Calculations on initially clean GaN(101̄0) with 4.1 adsorbed HBr molecules per nm² (0.99 nm² cell) with HSE06//r²SCAN+rVV10 yield a change in the vacuum level from the unmodified surface, with potentials aligned deep in the slab of 1.31 eV.

Calculations on HF-adsorbed β-Si₃N₄(0001) (rearranged, initially clean, 4.7 molecules/nm²) (1.50 nm² cell) with RPBE//r²SCAN+rVV10 (remark: a rebuilt layer, which a real surface needn't reach) yield a change in the vacuum level from the unmodified surface, with potentials aligned deep in the slab of -0.24 eV.

Calculations on initially clean Ge(100)-p(2×2) with buckled dimers after adsorption of 3.1 I atoms per nm² (1.28 nm² cell) with r²SCAN+rVV10 (remark: this method missed its lab check on level shifts) yield a change in the vacuum level from the unmodified surface, with potentials aligned deep in the slab of 0.52 eV.

Calculations on clean Si₀.₅Ge₀.₅(100)-p(2×2) with asymmetric dimers after uptake of 8.2 Cl/nm² (1.23 nm² cell) with HSE06//r²SCAN+rVV10 (remark: a rebuilt layer, which a real surface needn't reach; one random arrangement of the alloy; r2SCAN+rVV10 missed its lab check on level shifts) yield a change in the vacuum level from the unmodified surface, with potentials aligned deep in the slab of 0.54 eV.

With rev-vdW-DF2//r²SCAN+rVV10, we obtain for F-substituted TiO₂-terminated tetragonal SrTiO₃(001), initially bare, with 9.9 O per nm² each swapped for 2 F (1.21 nm² cell) (remark: a rebuilt layer, which a real surface needn't reach; the slab may be too thin) a change in the vacuum level from the unmodified surface, with potentials aligned deep in the slab of 0.70 eV.

Calculations on pristine (2×2) adatom–rest-atom Si(111) slab after HCl adsorption at 0.7 per nm² (1.53 nm² cell) with rev-vdW-DF2//r²SCAN+rVV10 (remark: a rebuilt layer, which a real surface needn't reach; r2SCAN+rVV10 missed its lab check on level shifts) yield a change in the vacuum level from the unmodified surface, with potentials aligned deep in the slab of 0.07 eV.

Calculations on 4H-SiC(0001) with each top Si singly capped by H, 1.0 H per nm² of which are replaced by Cl (0.98 nm² cell) with RPBE//r²SCAN+rVV10 (remark: on the hexagonally stacked one of this polytype's two terraces; r2SCAN+rVV10 missed its lab check on level shifts) yield a change in the vacuum level from the unmodified surface, with potentials aligned deep in the slab of 0.15 eV.

Calculations on (0001)-oriented AlN with OH (θ = 0.75) and H₂O (θ = 0.25) preadsorbed on separate top Al atoms, plus HF adsorbed at an areal density of 1.0 × 10¹⁴ cm⁻² (1.00 nm² cell) with rev-vdW-DF2//r²SCAN+rVV10 (remark: a rebuilt layer, which a real surface needn't reach; the polar slab has an unscreened field; the starting surface has a lower form) yield a change in the vacuum level from the unmodified surface, with potentials aligned deep in the slab of 0.65 eV.

With RPBE//r²SCAN+rVV10, we obtain for initially clean m-WO₃(001) after O → 2 F exchange at 0.9 O sites per nm² (1.08 nm² cell) a change in the vacuum level from the unmodified surface, with potentials aligned deep in the slab of 0.26 eV.

With RPBE//r²SCAN+rVV10, we obtain for SiO₂(0001) α-quartz surface bearing 9.7 F atoms per square nanometre, after each of 0.7 O atoms per square nanometre was swapped for 2 F atoms (1.44 nm² cell) a change in the vacuum level from the unmodified surface, with potentials aligned deep in the slab of 0.01 eV.

Calculations on initially unpassivated InP(110) with iodine adsorbed to an areal density of 10.9 atoms/nm² (1.47 nm² cell) with RPBE//r²SCAN+rVV10 (remark: a rebuilt layer, which a real surface needn't reach; r2SCAN+rVV10 missed its lab check on level shifts) yield a change in the vacuum level from the unmodified surface, with potentials aligned deep in the slab of 1.15 eV.

With r²SCAN+rVV10, we obtain for initially bare rutile SnO2(110), after replacing 1.6 O per nm² by S (1.29 nm² cell) (remark: sensitive to the slab's thickness) a change in the vacuum level from the unmodified surface, with potentials aligned deep in the slab of 0.07 eV.